First-principles data

When a surface O atom (bonded to Si, and to B of the adsorbate; 0.3 Å below the adsorbate-free surface's top heavy atom) beside the adsorbed product of the step O-H* + B2H6 → O-B2H5* + H2 on α-cristobalite SiO2(101) with 4.9 Q³ silanols/nm² (coverage 0.61 per nm²) is calculated with r2SCAN+rVV10 (remark: the product may have lower forms), the bond length O-Si is 1.62 Å and the bond length O-B (to the adsorbate) is 1.37 Å.